First-principles data

At the HSE06-D3(BJ)//r²SCAN+rVV10 level, the reaction GeH3SiH3(g) → GeH3* + SiH3* (dissociative adsorption) at the two atoms of one dimer (bare Si and bare Si) on otherwise H-covered Si(001)-2×1 (2.36 nm² cell) (remark: not checked against measurements) shows an adsorption energy before reaction (negative if bound) of -0.70 eV and a reaction energy (from the separated reactants to the product) of -2.91 eV.
According to HSE06-D3(BJ)//r²SCAN+rVV10, the etch step (*N)2SiF2 + H(g) → (*N)SiF2• + *NH (H• breaking the Si-N back bond, from the N side; once the site has reacted with 1 HF) on a-Si3N4 with coverages of 4.3 nm⁻² for F and 4.3 nm⁻² for NH (initial-state bond distances from one Si at the site: 1.58 and 1.58 Å to F, 1.72 and 1.74 Å to N, with the 1.74 Å bond breaking, surface cell of 1.16 nm²) (remark: not checked against measurements; one patch of a glass that a learned potential made; one site of one small amorphous model; the surface is metastable, as it has a lower form) has an adsorption energy before reaction (negative if bound) of -0.07 eV and a reaction energy (from the separated reactants to the product, at the best site found) of -0.43 eV.
According to r²SCAN+rVV10, the reaction O-H* + InMe3 → O-InMe2* + CH4 (first ligand exchange) on a-Al2O3 with 7.2 OH/nm² (1.11 nm² slab cell) (remark: not checked against measurements; one patch of a glass that a learned potential made) has an adsorption energy before reaction (negative if bound) of -1.30 eV, a reaction energy (from the separated reactants to the separated products) of -2.38 eV, a reaction energy (from the separated reactants to the adsorbed products, before desorption) of -2.58 eV and a desorption energy of the gaseous product of 0.20 eV.
At the RPBE//r²SCAN+rVV10 level, the reaction Zr-O-H* + SiH3(NiPr2) → Zr-O-SiH3* + HNiPr2 (next cycle's ligand exchange; following O-H* + ZrCl4 → O-ZrCl3* + HCl and then O-ZrCl3* + H2O → O-ZrCl2(OH)* + HCl and then O-ZrCl2(OH)* + H2O → O-ZrCl(OH)2* + HCl and then O-ZrCl(OH)2* + H2O → O-Zr(OH)3* + HCl; the grafted Zr is bonded to one O and one OH of the surface) on α-cristobalite SiO2(101) with 4.9 single silanols per nm² (1.63 nm² cell) (remark: not checked against measurements) shows an adsorption energy before reaction (negative if bound) of 0.64 eV and a reaction energy (from the separated reactants to the separated products) of -0.67 eV.
According to RPBE//r²SCAN+rVV10, the etch step (*Ge)SiHCl2 + H(g) → *Ge• + SiH2Cl2(g) (H• breaking the last Si-Ge back bond, from the Si side) on Ge(111), with one H on each top Ge atom (1.25 nm² cell) (remark: not checked against measurements) has an adsorption energy before reaction (negative if bound) of 0.06 eV and a reaction energy (from the separated reactants to the separated products, at the best site found) of -1.69 eV.